{"formula": "a-InGaZnO4 at a low density of 4.75 g/cm³", "case": "O atom (bonded to 1 In and 3 Zn at 1.90 to 2.27 Å), defect-free, quenched sample 5", "xc": "HSE06 on r2SCAN geometries", "remark": "such values missed their lab check; a learned potential made the glass", "NQCC C_Q for ¹⁷O [MHz]": -1.25}